First-principles data

Q: What does r2SCAN+SOC give for the (001) surface of In8GaBi2 (Immm, #71) (thickness t = 8.1 Å)?
A: The calculated bandgap is 0.00 eV.